Calculated properties

Q: What does HSE06 ΔSCF on r2SCAN geometries give for a Zn atom (with a share of the trapped electrons; neighbours O at 1.97 and 2.02 Å; nearest metal In at 2.72 Å; 1.66 Å from the defect) at an O vacancy (charge 0; the missing O was bonded to 1 In, 1 Ga and 1 Zn; nearest metals Zn at 1.7 Å, In at 2.0 Å, Ga at 2.6 Å, Zn at 3.2 Å and Ga at 3.6 Å) in amorphous oxide with a metal composition of In:Ga:Zn = 1:3:2 (remark: not checked against measurements; a learned potential made the glass)?
A: The ΔBE(Zn 2p) relative to the Zn mean in the defect-free film is 0.03 eV.

Task: estimate the DFT (LDA) result for ZrO2 in the tetragonal P42/nmc structure with Sr replacing 3.12% of the cations, charge-balanced by vacancies on 1.56% of the O sites (stress-free, one quasi-random Zr31SrO63 cell) (remark: not checked against measurements).
Answer: shortest lattice parameter of the pseudocubic cell 5.049 Å, length of the middle pseudocubic axis 5.049 Å and longest pseudocubic lattice parameter 5.114 Å

Q: What does RPBE//rev-vdW-DF2 give for the reaction CH3NH2* → CH3NH* + H* on Si-terminated tetragonal MoSi2(112)?
A: The forward activation barrier from the adsorbed reactant is 1.00 eV and the transition-state energy referenced to the vapor-phase reactant is 0.27 eV.

Task: estimate the HSE06 on r2SCAN+rVV10 geometries result for polar orthorhombic Pca2₁ HfO2 with La on an Hf site paired with a vacant O site at the 180° domain wall on (010) (with the tetragonal pattern reversed and the polar layers in register, which is locally Pbca, charge +1, defect at (0, 0, 0) and (-0.25, -0.25, 0.25) of the non-polar parent's cell, 3-fold O site, one defect per 53 Å² of wall) (remark: not checked against measurements; uncorrected for its images' field, which can attract the wall).
Answer: E_bind (defect–wall, positive when attractive) 0.031 eV and abs(ΔE) between the two domains 0.002 eV

Task: estimate the ωB97M-V//PBE0-D3(BJ) result for gaseous Pt(CH3)3Cp.
Answer: spin multiplicity of the ground state 1

Task: estimate the r2SCAN+rVV10 result for an isolated Al2O3(010) slab of 3 cation layers built from the θ phase (C2/m) (indexed on a 11.8 × 2.9 × 5.6 Å cell, bare) (remark: not checked against measurements; the film left that phase as it relaxed, and what it became depends on the search).
Answer: bond length averaged over cation layer 1 as counted from each of the two surfaces 1.780 Å and bond length averaged over cation layer 2 as counted from each of the two surfaces 1.830 Å

Q: What does r2SCAN+rVV10 give for an inhibitor layer of butanethiol (bound by BuSH + OH* → C4H9S* + H2O) on a-TiO2 (4.1 OH/nm²) (1.46 nm² cell) (remark: this method missed its lab check on layers' densities and losses; one patch of a glass that a learned potential made; the full layer is unfavourable at 200 °C and 100 Pa)?
A: The stepwise reaction energy per added molecule for a coverage increase from 2 to 2.7 molecules/nm² is 0.18 eV and the stepwise reaction energy per added molecule for a coverage increase from 2.7 to 3.4 molecules/nm² is 0.60 eV.

Q: What does transition-state theory on r2SCAN+rVV10 give for the reaction N-H* + HfCl4 → N-HfCl3* + HCl at a full inhibitor layer of 1,2-ethanedithiol (bound by ethanedithiol + NH2* → C2H5S2* + NH3; 3.4 per nm²) on amorphous Si3N4 with 4.3 NH2 and 4.3 NH per nm² (1.16 nm² cell, gas at 10 Pa) (remark: not checked against measurements; from a constrained structure, not a true saddle; its edge-sharing tetrahedra may be unusually reactive; one patch of a glass that a learned potential made; the reference layer relaxed to a lower form; the slab has a lower form; with estimated vibrations)?
A: The log10(A / s⁻¹) for the reaction from the adsorbed state at 250 °C is 11.7 and the log10 of the first-order rate constant for reaction of the adsorbed species, in s⁻¹, at 250 °C is -7.1.

Task: estimate the LAK ΔSCF on r2SCAN geometries result for an Al atom (bonded to 3 O at 1.75 to 1.80 Å and 2 Pt at 2.55 to 2.73 Å; 2.2 Å into the amorphous Al2O3 from the electrode's outer plane) in a stack of Pt(111)/amorphous Al2O3/Pt(111) stack (remark: atoms' shifts narrowly missed their lab check; one small model of the interface; the shift's zero is unsure by a few tenths of an eV; the frozen core made Al's shifts 12% off in test molecules).
Answer: Al 2p XPS chemical shift referenced to the average binding energy of amorphous Al2O3 sites 3 to 5.5 Å from the metal -0.74 eV

Q: What does DFT-r2SCAN give for an O atom (bonded to 3 Ga and 1 Zn; to 2 Ga and 1 Zn without the defect; 3.24 Å from the defect) at an O vacancy (charge 0; the missing O was bonded to 2 Ga and 1 Zn; nearest metals Ga at 1.6 Å, Ga at 1.6 Å, Zn at 2.4 Å, Zn at 3.2 Å and Zn at 3.6 Å) in amorphous oxide with a metal composition of In:Ga:Zn = 1:1:2 (remark: such values missed their lab check; a learned potential made the glass)?
A: The ¹⁷O C_Q is -2.48 MHz and the ηQ is 0.75.

Task: estimate the DFT-r2SCAN result for one F atom captured by the N monovacancy in cubic titanium nitride (TiN) in Fm-3m (F next to 6 Ti and 12 N).
Answer: smallest ħω of the three localized F modes in a rigid host lattice 32 meV, second-lowest of the three local vibrational mode energies of F (host atoms fixed) 32 meV and highest vibrational mode energy ħω of F (host atoms fixed) 32 meV

Q: What does DD-r2SCAN give for a missing Ge atom in zinc-blende Si0.5Ge0.5 (an ordered alloy, net spin 1 μB at charge -1 and 2 μB at charge -2) (remark: the same atoms are lower as another defect; the spin is unsure; such values missed their lab check)?
A: The vertical PL energy, conduction band electron captured by the defect at q = -1 is 0.15 eV, the E_abs for electron photoemission to the conduction band from q = -2 (vertical) is 0.48 eV, the vertical PL energy, valence band hole captured by the defect at q = -2 is 0.62 eV and the vertical photoionisation energy for hole release from charge state -1 is 0.94 eV.